Computed values

compound; space group; method; remark; result
BiCd2O2(AsO4); Cmc21; r²SCAN shifted to the HSE06 gap; -; "direct absorption edge (α = 1 μm⁻¹) 3.93 eV; computed absorption threshold measured from the band-gap energy 0.24 eV; direct absorption edge (α = 10 μm⁻¹) 4.89 eV; direct-transition absorption coefficient α(589 nm) 0.00 per μm; ideal solar cell efficiency for a 0.5 μm thick absorber with direct absorption only 0.1 %"
Sr2Cu3AgP4; P-4m2; DFT (r2SCAN); metallic, and in good metals electrons carry most of the heat; "K/G 2.42; longitudinal wave speed c_L 4.97 km/s; transverse elastic wave velocity v_t 2.57 km/s; Debye-averaged speed of sound 2.87 km/s; θ_D 329 K; minimum lattice thermal conductivity 0.83 W m-1 K-1"
MgCu5Zn2; Immm; DFT (r2SCAN); -; "width of the hyperbolic region 0.00 eV; average imaginary part of the interband relative permittivity (800–2500 nm) 26"
C13H10BrNO2; P-1; r²SCAN+rVV10; -; V/N 10.2 A^3/atom
ZrPd3Au4; Immm; DFT (r2SCAN); -; "plasma frequency 4.46 eV; RMS Fermi velocity 6.73 ×10⁵ m/s; product of resistivity and mean free path 17.6 ×10⁻¹⁶ Ω m²; minimum plasma energy ħω_p 3.31 eV; Drude plasma energy (maximum over directions) 4.98 eV; resistivity–mean free path product along the best axis 13.9 ×10⁻¹⁶ Ω m²"
Ba2LaGaTe5; Cmc21; r²SCAN+rVV10; -; E_f -1.58 eV per atom
ScMgAgGa; F-43m; DFT (r2SCAN); -; V/N 18.5 A^3/atom
C7H13FeNO9; P-1; r²SCAN+U+rVV10; -; "energy above the ground-state hull 100 meV/atom; density 1.95 g/cm³"
EuNiGe; P21/c; DFT (r2SCAN); -; "bulk resistivity times mean free path along the axis where the product is largest 49.0 ×10⁻¹⁶ Ω m²; spin polarisation of the current -5 %"
Zr6NbRh2; C2/m; DFT (r2SCAN); -; bulk resistivity times mean free path along the axis where the product is largest 20.7 ×10⁻¹⁶ Ω m²
CsSc2F7; Cmmm; DFT (r2SCAN); -; V/N 14.9 A^3/atom
VMo3; Immm; DFT (r2SCAN); -; "shortest Mo–Mo distance 2.69 Å; minimum V–Mo interatomic distance 2.69 Å"